Crystal, Space group, Functional, Result
Ag5H4F, R-3m, r2SCAN+D3(BJ), calculated minimum direct energy gap 0.349 eV
AlGaIn2O6, P-6m2, PBE0-1/3, calculated band gap Eg 5.0 eV